{"compound": "Sc2MgCu2", "space_group": "P4/mbm", "system": "(210) surface", "method": "r²SCAN", "surface energy [J/m²]": 1.4}